Calculated properties

Q: What does rev-vdW-DF2 give for the reaction Ru(cymene)(chd)* → Ru(cymene)* + chd* on Ru(10-15) precovered with 5.9 CO per nm² (1.69 nm² cell, chd: 1,3-cyclohexadiene, cymene: p-cymene)?
A: The Ru–C distance in the transition state, breaking bond is 2.60 Å, the imaginary frequency of the transition state (magnitude, rigid slab) is 61 cm⁻¹, the Bader charge on the adsorbate in the transition state (net) is 0.01 e and the ΔE_ZPE‡ for the forward reaction is 0.02 eV.

Q: What does rev-vdW-DF2 give for Ru(CO)4* → Ru(CO)3* + CO* on Al-terminated RuAl(100) with 7.4 CO nm⁻² preadsorbed (periodic surface cell of 1.07 square nanometres)?
A: The Ru–C distance in the transition state, breaking bond is 2.65 Å, the imaginary frequency of the transition state (magnitude, rigid slab) is 50 cm⁻¹, the Bader charge on the adsorbate in the transition state (net) is -1.79 e and the ΔE_ZPE‡ for the forward reaction is -0.01 eV.